## Cu2SiO3 (space group P-42m)
DD-r2SCANH with spin-orbit coupling results
smallest vertical gap relative to the band gap Eg, both from DD-r2SCANH: 0.00 eV